rev-vdW-DF2 predicts that the decomposition of adsorbed hexafluoroacetylacetonate to adsorbed CF₂C(O)CHC(CF₃)O and adsorbed F on Ru(0001) (hfac: hexafluoroacetylacetonate) (remark: not checked against measurements) has a reaction energy E_rxn, non-interacting separate adsorbates of -0.45 eV. RPBE//rev-vdW-DF2 predicts that the decomposition of surface-bound CCHCHCCCHO to surface-bound CCHCHCCCO and hydrogen adatom on Ir(211) (remark: not checked against measurements) has a reaction energy E_rxn, non-interacting separate adsorbates of -0.32 eV. r²SCAN+rVV10 gives the etch step (*Ge)GeCl3 → *GeCl + GeCl2(g) (GeCl2 leaving; once the site has reacted with 2 Cl2) on Cl-terminated Ge(100)-(2×1), one Cl per dimer atom (cell area 1.28 nm²) (remark: this method missed its lab check on desorption; includes the strain of a crowded layer) an energy change of reaction through to fully separated products of 0.32 eV and a desorption energy of the product molecule of 0.33 eV. rev-vdW-DF2 predicts that Al(C₂H₅)Br₂(ads) → AlBr₂(ads) + C₂H₅(ads) on Al₃Ti(110) with Al termination (remark: this method puts whole depositions too far uphill) has a reaction energy E_rxn, non-interacting separate adsorbates of 0.26 eV. RPBE//r²SCAN+rVV10 gives the etch step *CuI + *I → CuI2(g) (the Cu is an adatom, and takes I from the terrace) on Cu(100) bearing 3.9 terrace I per nm² (cell area 1.01 nm²) (remark: not checked against measurements; the open-shell product is less sure) an energy change of reaction through to fully separated products of 1.55 eV, a desorption energy of the product molecule of 1.59 eV and a desorption energy of the gaseous product relative to its most stable adsorbed state found of 1.94 eV. r²SCAN+rVV10 predicts that the etch step (*N)2SiF2 + COF2(g) → (*N)SiF3 + *N(COF) (COF2 breaking the Si-N back bond; once the site has reacted with 1 HF) on amorphous Si₃N₄ with 4.3 × 10¹⁴ F/cm² and 4.3 × 10¹⁴ NH/cm² (Si site with initial bond lengths Si-F 1.58, 1.58 Å and Si-N 1.72, 1.74 Å, breaking the 1.72 Å bond, 1.16 nm² cell) (remark: not checked against measurements; its edge-sharing tetrahedra may be unusually reactive; one patch of a glass that a learned potential made; one site of one small amorphous model; the surface is metastable, as it has a lower form) has a reaction energy from separated reactants to product of -1.31 eV. RPBE//rev-vdW-DF2 predicts that the reaction WOCl4* + Si* → WOCl3* + SiCl* on W(110) (remark: this method puts whole depositions too far uphill) has a reaction energy E_rxn, non-interacting separate adsorbates of -1.07 eV. RPBE//rev-vdW-DF2 predicts that the reaction SiOC(CH3)(CHC(CH3)(O))* → acac* + Si* on Ru/Si-terminated CsCl-type RuSi(110) (acac: acetylacetonate) (remark: not checked against measurements) has a reaction energy E_rxn, non-interacting separate adsorbates of 0.87 eV. RPBE//rev-vdW-DF2 gives the reaction CHCHCHCHCH* + O* → CHCHCHCHC* + OH* on Rh(111) (remark: not checked against measurements) a reaction energy E_rxn, non-interacting separate adsorbates of 0.07 eV. rev-vdW-DF2 gives Ti(NH₃)I₂* → Ti(NH₃)I* + I* on N/Ti-terminated TiN(100) (remark: this method puts whole depositions too far uphill) a reaction energy E_rxn, non-interacting separate adsorbates of 0.86 eV. r²SCAN+rVV10 predicts that the reaction O-[C8H11O2Si]* + Ru(EtCp)2 → O-Ru(EtCp)* + [C8H11O2Si]EtCp (Ru(EtCp)2 = bis(ethylcyclopentadienyl)ruthenium) at a full inhibitor layer of trimethoxy(phenyl)silane (bound by SiPh(OMe)3 + H* → SiC8H11O2* + CH4O; 2.1 per nm²) on a-SiO₂ with a surface OH coverage of 4.1 per nm² (supercell area of 1.45 nm²) (remark: not checked against measurements; one patch of a glass that a learned potential made; the slab has a lower form) has a ΔE, separated reactants → adsorbed products of 2.07 eV. r²SCAN+rVV10 predicts that the reaction SiH4(g) → SiH3* + H* (dissociative adsorption) at facing atoms of two dimer rows (bare Si and bare Si) on clean Si(001)-2x1 (surface supercell of 2.36 nm²) (remark: not checked against measurements; a state with two lone dangling bonds may have a lower, spin-polarized form) has a reaction energy relative to the separated reactants of -2.07 eV. r²SCAN+rVV10//rev-vdW-DF2 predicts that dissociation of adsorbed AlH₂F into AlH₂* and F* on Al-terminated RuAl(100) (remark: this method puts whole depositions too far uphill) has a reaction energy E_rxn, non-interacting separate adsorbates of 0.58 eV. r²SCAN+rVV10//rev-vdW-DF2 gives C₂H₆* → C₂H₅* + H* on Al/Sc-terminated Al₃Sc(111) (remark: not checked against measurements) a reaction energy E_rxn, non-interacting separate adsorbates of 0.01 eV. optB88-vdW//rev-vdW-DF2 predicts that the reaction H2* → 2 H* on Al-terminated θ-CuAl2(001) precovered with 15.7 Al per nm² (A = 1.46 nm²) (remark: not checked against measurements; a stray imaginary mode, so a lower structure may lie near) has a reaction energy E_rxn, non-interacting separate adsorbates of -0.17 eV. optB88-vdW//r²SCAN+rVV10 predicts that the reaction O-H* + SiCl4 → O-SiCl3* + HCl on amorphous Si2N2O with 1.7 NH2, 3.4 OH and 3.4 NH per nm² (1.18 nm² cell) (remark: not checked against measurements; its edge-sharing tetrahedra may be unusually reactive; one patch of a glass that a learned potential made; the slab has a lower form) has a ΔE, separated reactants → adsorbed products of -0.70 eV, a ΔE_r for non-interacting reactants going to non-interacting products of -0.69 eV and a desorption energy E_des of the gas-phase product of 0.01 eV.